DFT results

Q: What does SG4 give for monoclinic Co3Ge4 (space group C2/m)?
A: The volume is 14 Å^3/atom.

Q: What does PBEsol give for a neutral Zr vacancy (site 3 of 3) in trigonal Ga6Zr10N (space group P-31m) (periodic cell with 34 atoms)?
A: The average DOS within approximately ±0.4 eV of the Fermi level is 0.815 states/eV per atom.

Q: What does rev-vdW-DF2 give for the (110) surface of tetragonal Al3CuNi2 (space group P4/mmm) (d_slab = 8.2 Å) (remark: doubtful)?
A: The average DOS within approximately ±0.2 eV of the Fermi level is 0.378 states/eV per atom.

Task: estimate the r2SCAN+SOC result for the (100) surface of tetragonal ordered TiTa0.5Nb0.5N2 (space group I4/mmm) (d_slab = 10.8 Å).
Answer: average DOS within approximately ±0.2 eV of the Fermi level 0.424 states/eV per atom

Q: What does r2SCAN give for a slab model of the (100) surface of Ru2ZrSi2 (thickness ≈ 8 Å, indices referred to the ordered cell, Ni substituted for the outermost Ru)?
A: The theoretical energy band gap is 0.0 eV.

Q: What does HSEsol give for the (110) surface of orthorhombic GaO (space group Imm2) (d_slab = 8.6 Å)?
A: The theoretical energy band gap is 0.0 eV.

Q: What does EAM (force field) give for the (110) surface of orthorhombic NiPtCo4 (space group Pmm2) (d_slab = 6.2 Å)?
A: The surface energy σ is 2.1 J m-2.

Task: estimate the r2SCAN result for a neutral Ru vacancy (site 2 of 3) in tetragonal Al4Ru5Mn (space group P4/mmm) (periodic cell with 40 atoms) (remark: doubtful).
Answer: average outward movement of the atoms coordinating the defect site -0.020 Å and max. displacement of host atoms 0.054 Å

Q: What does HISS give for the (0001) surface of rhombohedral NiGeO3 (space group R-3) (d_slab = 13.6 Å)?
A: The theoretical energy band gap is 5.4 eV.

Q: What does PET-MAD-S 1.6 (machine-learned potential) give for rhombohedral BiSn2Zn (space group R3m)?
A: The polycrystalline shear modulus in the Voigt-Reuss-Hill approximation is 13.97 GPa, the E_VRH is 38.34 GPa, the elastic stiffness c11 is 62.48 GPa, the elastic stiffness c12 is 43.82 GPa, the elastic stiffness c13 is 40.61 GPa and the elastic stiffness c33 is 76.89 GPa.

Q: What does MACE-MPA-0 (machine-learned potential) give for Ca2O2Cl3 (space group C2/m) (remark: doubtful: it relaxed to a cell whose proportions differ from the given one's by over 8%)?
A: The volume is 22 Å^3/atom.

Q: What does PBEsol give for the (11-20) surface of rhombohedral Al4GaAg2 (space group R-3m) (d_slab = 6.0 Å)?
A: The surface energy σ is 1.0 J m-2.

Task: estimate the PBEsol result for monoclinic Ni3Pt2Co (space group Cm).
Answer: bulk modulus 244 GPa

Task: estimate the LDA result for tetragonal GaAgCa2Se4 (space group I-42m).
Answer: volume 28 Å^3/atom

Task: estimate the PBEsol result for TaNb2W2Si10 (space group Fmmm).
Answer: average DOS within approximately ±0.4 eV of the Fermi level 0.240 states/eV per atom

Q: What does PBEsol+DMFT give for Al substituting for Fe in Fe4Co5 (space group I4/mmm) (1 in 12)?
A: The long-time d-shell moment in the paramagnet (maximum over sites) is 2.310 Bohr magnetons and the max. instantaneous d moment is 2.621 Bohr magnetons.

Q: What does MACE-MPA-0 (machine-learned potential) give for monoclinic CoFe5 (space group P2/m)?
A: The bulk modulus is 218 GPa.

Task: estimate the TM result for W substituting for Ta in Ta4FeP (space group P4/mcc) (1 in 16) (remark: doubtful: it includes the strain energy of another functional's geometry).
Answer: substitution energy E_sub 0.5 eV

Task: estimate the PET-OMat-S (machine-learned potential) result for the (110) surface of ScZr4Cu (space group P4/mmm) (6.7 Å film).
Answer: surface energy σ 1.4 J m-2

Q: What does r2SCAN-L give for triclinic Ni2Pd2TiHf2Sb4 (space group P1)?
A: The average DOS within approximately ±0.4 eV of the Fermi level is 0.391 states/eV per atom.

Q: What does PBEsol give for a slab model of the (110) surface of Zn2PdNb (thickness ≈ 8 Å, indices referred to the ordered cell, Ta substituted for the outermost Nb)?
A: The avg. NN distance rNN is 2.622 Å, the out-of-plane distance between the outermost atoms is 6.203 Å and the distance from a substituted site to the nearest host atom in the film is 2.698 Å.

Task: estimate the r2SCAN result for the (100) surface of tetragonal MoNb (space group P4/nmm) (d_slab = 4.5 Å).
Answer: avg. NN distance rNN 2.573 Å, z_max − z_min of the slab's atomic positions 2.376 Å and min. internuclear distance 2.546 Å

Task: estimate the PBEsol result for the (100) surface of tetragonal ZnRu2O6 (space group P42/mnm) (d_slab = 9.1 Å).
Answer: average DOS within approximately ±0.2 eV of the Fermi level 0.567 states/eV per atom

Q: What does LDA give for the (110) surface of tetragonal CuHfSc2 (space group P4/mmm) (d_slab = 8.9 Å) (remark: doubtful: it includes the strain energy of another functional's geometry)?
A: The surface energy σ is 1.6 J m-2.